Computed values

Cd1 Hg1 Se2 [P4/mmm] | r2SCAN (remark: doubtful) | energy of mixing from CdSe and HgSe in the Fm-3m structure 6.316 meV/atom
Cd1 Hg3 Se4 [Pm-3m] | HSE03 (remark: doubtful: the cell and its end members may not have kept one structure) | energy of mixing from CdSe and HgSe in the Fm-3m structure 2.126 meV/atom